DFT results

GaP with 1×10¹⁴ cm⁻³ Mg at +0.6% strain by effective-mass theory with HSE06 parameters and dopant level => impurity binding energy 43.5 meV
Ti on As on 1-plane Si on Ge(110) by LDA => electron barrier height 0.906 eV, work of separation 2.25 J m⁻²
ScNi5 (P6/mmm, no. 191) by r²SCAN => formation energy -0.3 eV atom⁻¹
PbTi2SnO6 (P4mm, no. 99), (100) surface by r2SCAN+rVV10 => E_surf 1.5 J m⁻²
K6SbCl3 (Pmn2_1, no. 31) by r2SCAN+rVV10 => net spin moment 0.0 μB per atom
GaHf11N12 (P-6m2, no. 187), compare: mixture by LDA against the same mixture => energy above the competing phase assemblage in the local-density approximation 54 meV/atom
Rh2TiTe4 (C2/m, no. 12) by r2SCAN+rVV10 => formation energy -0.6 eV atom⁻¹
Rb3VO4 (P2_1/m, no. 11) by HSE => calculated Eg (direct) 5.49 eV
Cl–Si(NH)–O–Si–OH dimer under +2% strain by GGA-PBE => strain plus steric repulsion energy 0.50 eV per dimer
GdAlO3 perovskite by r²SCAN => calculated density 7.44 g/cm³, energy relative to the most stable decomposition products -20 meV/atom, atomization energy per atom 6.81 eV atom⁻¹; vs measured: density 7.4 g/cm³ (perovskite, theoretical full density)
Pt5CdAs (P4/mmm, no. 123) by r²SCAN => volume 16 A^3/atom
BP (P6_3mc, no. 186), (11-20) surface by r²SCAN => E_surf 1.9 J m⁻²
RbLaCu2Sb2 (P-3m1, no. 164) by r²SCAN => formation energy -0.7 eV atom⁻¹
Rb2CaHf11N16 (P-3m1, no. 164), gap: HSE06, wavelength: 589, thickness: 500 by r²SCAN => calculated Kane energy EP of the lowest direct interband transition 0.03 eV
MgBeTe2 (I-42d), Sb on Te's site by the study of a defect (r2SCAN+rVV10, against HSE06's band edges) => ΔHf of the defect at EF = E_VBM + Eg/2 in its most favorable growth limit 0.85 eV
CaFeIrSi2 (I-4m2, no. 119) by r²SCAN => calculated density 7.04 g/cm³, energy relative to the most stable decomposition products 20 meV/atom, atomization energy per atom 5.32 eV atom⁻¹, DOS at the Fermi level 0.38 per eV per atom